{"compound": "monoclinic ordered Ba₀.₅Sr₁.₅MgSb₀.₅As₁.₅", "space_group": "Cm, #8", "method": "r2SCAN", "density [g/cm³]": 4.213, "mean distance to the nearest neighbour [Å]": 2.903, "lattice constant a [Å]": 16.92, "lattice constant b [Å]": 4.528, "lattice constant c [Å]": 8.183, "β of the conventional cell [°]": 90.02}
{"compound": "hexagonal C₂Hf₄SeSn", "space_group": "P6̄m2, #187", "method": "r2SCAN", "density [g/cm³]": 11.68, "mean distance to the nearest neighbour [Å]": 2.446, "lattice constant a [Å]": 3.387, "lattice constant c [Å]": 13.39, "mean distance from the Hf site to its 3 nearest neighbours [Å]": 2.292}
{"compound": "triclinic ordered Al₀.₅Ga₁.₅Te₃", "space_group": "P1, #1", "method": "PBEsol", "density [g/cm³]": 5.399, "mean distance to the nearest neighbour [Å]": 2.597, "lattice constant a [Å]": 7.209, "lattice constant b [Å]": 7.213, "lattice constant c [Å]": 7.266, "mean distance from Al to its 4 nearest neighbours [Å]": 2.637}
{"compound": "orthorhombic ScSi₂", "space_group": "Cmcm, #63", "method": "r2SCAN", "density [g/cm³]": 3.329, "mean distance to the nearest neighbour [Å]": 2.573, "lattice constant a [Å]": 3.749, "lattice constant b [Å]": 14.66, "lattice constant c [Å]": 3.670, "mean distance from the Si site to its 8 nearest neighbours [Å]": 2.712}